α-cristobalite SiO2(101) slab terminated by 2.4 Me3SiO and 2.4 OH groups per nm² of surface, Cl atom (bonded to Zr; accepting an H bond from O; one of 4 alike) of intact adsorbed ZrCl4, coverage 0.61 per nm² | HSE06 ΔSCF on r²SCAN+rVV10 geometries (remark: not checked against measurements; one of several forms of this termination) | Cl 2p3/2 core-electron binding energy shift (ΔCEBE) relative to Cl bound to Zr in an isolated ZrCl4 molecule: -1.98 eV
hydroxylated (-111) surface of monoclinic HfO2 with 2.3 terminal and 2.3 bridging OH groups per nm², Cl atom (bonded to Hf of the surface; accepting an H bond from O) of reacted Si(nPr)Cl3 (split into C3H7Cl2Si (on Hf and O) and Cl (on Hf)), coverage 0.76 per nm² | r²SCAN ΔSCF on r²SCAN+rVV10 geometries (remark: not checked against measurements; other products may be lower) | core-level Cl 2p3/2 binding-energy shift (relative to Cl bonded to Si in gaseous Si(nPr)Cl3): -3.32 eV | initial-state part of the Cl 2p3/2 shift (relative to Cl bonded to Si in gaseous Si(nPr)Cl3): -1.88 eV | final-state (screening) part of the Cl 2p3/2 shift (relative to Cl bonded to Si in gaseous Si(nPr)Cl3): -1.44 eV
clean Mo(110) surface, Cl atom (bonded to 3 Mo of the surface; one of 3 alike) of reacted PCl3 (split into P (on Mo) and 3 × Cl (on Mo)), coverage 0.89 per nm² | r²SCAN ΔSCF on r²SCAN+rVV10 geometries (remark: not checked against measurements; other products may be lower) | Cl 2p3/2 binding energy shift relative to Cl bonded to P in gas-phase PCl3 (work function of the adsorbate-free surface added): -2.45 eV | initial-state term of ΔEB(Cl 2p3/2) relative to Cl attached to P in PCl3 gas, after adding the work function Φ of the adsorbate-free surface: 0.41 eV | final-state effect on the Cl 2p3/2 core-electron binding energy shift from Cl bonded to P in gaseous PCl3, with energy scales aligned by adding the adsorbate-free surface's work function: -2.86 eV
Ru(0001) with one hcp-bound O atom per four top-layer Ru atoms (2×2 periodicity), Cl atom (bonded to Al, and to Ru of the surface) of intact adsorbed AlCl3, coverage 0.99 per nm² | PBEsol ΔSCF on r²SCAN+rVV10 geometries (remark: not checked against measurements) | Cl 2p3/2 binding energy shift relative to Cl bonded to Al in gas-phase AlCl3 (work function of the adsorbate-free surface added): -2.34 eV